* VIr3(110) deposited on AuSn(0001): r2SCAN+rVV10 work of separation 3.44 J/m², shortest distance across 2.60 Å, contact potential 0.377 eV
* Zr4BN [Imma, No. 74]: r2SCAN (remark: the crystal is unstable) energy given off on taking up solid Mg 0.24 eV per Mg atom
* cubic C(110) deposited on Sc2S3(001): r2SCAN+rVV10 shortest distance across 1.96 Å
* W(110) on top of Al2O3(100) (β-gallia structure): r2SCAN+rVV10 (remark: this method failed a lab check: a work of adhesion's change between two substrates) work of separation 0.900 J/m², work of adhesion (at most twice the metal's surface energy) 0.896 J/m², contact angle 140 degrees
* GaAs/In0.875Al0.125P on GaAs(110): HSE06+SOC electron barrier from the first layer into the second 0.0643 eV, hole barrier from the first layer into the second 0.322 eV, calculated first layer's gap 1.30 eV, calculated second layer's gap 1.69 eV
* β-Al0.25In0.25Ga1.5O3/β-(InxGa1−x)2O3 (x = 0.125) heterojunction (substrate: β-In0.25Ga1.75O3(010)): a dielectric-dependent hybrid+SOC (remark: this method failed a lab check: barrier for holes) hole barrier from the first layer into the second 0.0416 eV
* Sb2S3(100)/GdGaO3(001): r2SCAN+rVV10 with HSE06 band edges (remark: 4f levels left out) valence offset (film less substrate) 1.80 eV, conduction offset (film less substrate) -2.24 eV
* TiAl3(101)/HfS2(0001) interface: r2SCAN+rVV10 with HSE06 band edges (remark: this method failed a lab check: a barrier's change between two metals on one substrate) electron barrier 0.232 eV, hole barrier 1.61 eV